Calculated properties

* platinum telluride (PtTe) (R-3m), (11-20) slab, 5.9 Å film: DFT-PBE N(E) within ~0.2 eV of EF 0.613 states/eV per atom
* MoSTe (P3m1), free-standing 2D crystal, 4 layers: r2SCAN+rVV10 calculated VBM–CBM gap 0.00 eV
* GeSi3 (P3m1), neutral v(Si) (site 7 of 9), 48-atom cell, Si-rich: r2SCAN+rVV10 (remark: doubtful: it includes the strain energy of another functional's geometry) E_f 3.41 eV
* Ag-Pd-Al compound AgPdAl2 (Fm-3m), (110) slab, 11.1 Å film: DFT-PBE average nearest-neighbor distance ⟨dNN⟩ 2.645 angstrom, vertical distance between the film's topmost and bottommost nuclei 9.506 angstrom, shortest interatomic contact 2.558 angstrom
* AlGa3N3P (Cm), (010) slab, 5.0 Å film: DFT-HSE06 electron affinity χ 3.56 eV
* TaHgS2 (R-3m), (11-20) surface, 5.0 Å film: DFT-PBEsol calculated VBM–CBM gap 0.00 eV
* Al3InNAs3 (Cm), neutral In(As) (site 1 of 2), 32-atom cell, from the pure elements: PET-OMat-S (machine-learned potential) E_f 2.48 eV
* Sn2GeSiO8 (P-1): DFT-PBEsol electron effective mass m* 0.24 mₑ
* Bi2Te3 (R-3m), sheet, 2 layers: PBE+D3(BJ) cleaving energy 0.46 J m-2
* Sn2GeSeTe2 (P3m1): HSE06@PBE calculated Eg (direct) 0.541 eV
* RuNiAl3 (I4mm), (110) surface, 6.5 Å film: DFT-PBE WF 4.79 eV
* In5P4As (R3m), Sn substituting for P (site 4 of 4), 25% Sn: DFT-PBE (remark: doubtful) total spin magnetic moment of the cell 0.143 Bohr magnetons, largest atomic spin magnetic moment 0.095 Bohr magnetons
* O1-nickel(IV) oxide (P-3m1), free-standing 2D crystal, 3 layers: PBE+D2 valence band maximum below the vacuum level 7.81 eV
* niobium tungsten vanadium oxide (Nb2WVO8) (P2/m), Se(O) (next to 2 Nb and 1 W), 1 in 16: RPBE (remark: doubtful: it includes the strain energy of another functional's geometry) ΔE_sub 5.41 eV
* titanium niobium germanide (TiNbGe4) (F222): rev-vdW-DF2 calculated VBM–CBM gap 0.00 eV
* Ta-W-Ru compound Ta2WRu (P4/mmm), (110) slab, 11.2 Å film: WC (remark: doubtful: it includes the strain energy of another functional's geometry) E_surf 3.19 J m-2
* strontium ruthenium niobium oxide (Sr2RuNbO6) (I4/m), neutral v(O) (6-fold site), 30-atom cell, from the pure elements: DFT-PBEsol E_f 4.92 eV
* HfGe3O8 (Cmmm): HSE06@PBE calculated largest spacing between adjacent energy levels near the Fermi level 3.746 eV, calculated HOMO-LUMO energy gap ΔEHL 3.746 eV
* wurtzite aluminium arsenide: DFT-r2SCAN unit cell dimension a 4.005 angstrom, c 6.589 angstrom
* titanium tantalum cobalt silicide (TiTaCo2Si2) (Pmn2_1), (100) slab, 5.5 Å film: DFT-PBEsol average nearest-neighbor distance ⟨dNN⟩ 2.354 angstrom, vertical distance between the film's topmost and bottommost nuclei 3.968 angstrom, shortest interatomic contact 2.258 angstrom
* potassium mercury arsenide (K4HgAs2) (R-3m): WC (remark: doubtful: it includes the strain energy of another functional's geometry) formation energy -0.43 eV atom⁻¹
* α-SnSe (Pnma): DFT (LDA) calculated Eg (direct) 0.824 eV [expt.: smallest direct gap 1.2 eV (orthorhombic, 300 K)]
* rhombohedral tetraaluminium tricarbide, Mg(Al) (site 1 of 2), 1 in 16: DFT-PBEsol unit cell dimension a 3.356 angstrom, c 25.09 angstrom, average distance from the dopant site to its 4 nearest neighbors 2.116 angstrom, relative variation of the volume per atom 1.482 %
* cesium rubidium lead chloride (CsRb3PbCl6) (R-3c): PET-MAD-S 1.6+D3(BJ) (machine-learned potential) mean atomic volume 33.9 A^3/atom
* TiNb2TaC4 (P2/m), Hf substituting for Ta, 1 in 4: DFT-r2SCAN unit cell dimension a 5.446 angstrom, cell parameter along the b axis 3.149 angstrom, c 5.458 angstrom, average distance from the dopant site to its 6 nearest neighbors 2.249 angstrom, relative variation of the volume per atom 0.735 %
* Ti-Pb compound Ti3Pb (P6_3/mmc), (0001) slab, 4.7 Å film: DFT (LDA) (remark: doubtful: it includes the strain energy of another functional's geometry) E_surf 1.67 J m-2
* rutile titanium(IV) oxide (P4_2/mnm), Ge(Ti), 1 in 8: DFT-PBE (remark: doubtful: it includes the strain energy of another functional's geometry) ΔE_sub 4.74 eV
* NiClI (R3m), free-standing 2D crystal, 2 layers: PBE+D3(BJ) cleaving energy 0.33 J m-2
* SnGeSiN4 (Pm), Bi(Ge) (site 1 of 2), 1 in 4: DFT-PBE ΔE_sub 3.97 eV
* SnPbSe2 (P4/mmm): DFT-r2SCAN calculated density 7.076 g/cm3, average nearest-neighbor distance ⟨dNN⟩ 3.050 angstrom, average distance between Pb and its 6 nearest neighbours 3.050 angstrom, average distance between Sn and its 6 nearest neighbours 3.050 angstrom
* ZrLiSiAs (P4/nmm), (100) surface, 7.3 Å film: DFT-PBEsol calculated VBM–CBM gap 0.00 eV
* RuGe (Pm-3m), (110) surface, 8.5 Å film: DFT-r2SCAN (remark: doubtful: it includes the strain energy of another functional's geometry) E_surf 1.31 J m-2